[Boltzmann equation in r2SCAN, with Ba's mass set to 24.3] BaZn2(AsO4)2 (P2_1/c, monoclinic), temperature: 300, mass of: Ba, mass: 24.3: mean relative phonon linewidth at 300 K (BTE, r2SCAN, one element's mass changed) = 4.60 %, share of κ_lat due to interband phonon tunnelling at 300 K (r2SCAN, Boltzmann equation, mass substitution on one element) = 31.31 %, four-phonon scattering fraction for heat-carrying modes at 300 K from the Boltzmann transport equation with r2SCAN and an altered atomic mass for one element = 34.2 %, phonon MFP at 50% κL accumulation at 300 K from the r2SCAN BTE with the atomic mass of one element modified = 24.5 nm
[Boltzmann equation in r2SCAN, with Y's mass set to 157.2] Gd5Y3O12 (gadolinium yttrium oxide) (I2_12_12_1, orthorhombic), temperature: 300, mass of: Y, mass: 157.2: mean relative phonon linewidth at 300 K (BTE, r2SCAN, one element's mass changed) = 1.42 %, share of κ_lat due to interband phonon tunnelling at 300 K (r2SCAN, Boltzmann equation, mass substitution on one element) = 6.86 %, four-phonon scattering fraction for heat-carrying modes at 300 K from the Boltzmann transport equation with r2SCAN and an altered atomic mass for one element = 2.4 %, phonon MFP at 50% κL accumulation at 300 K from the r2SCAN BTE with the atomic mass of one element modified = 135.7 nm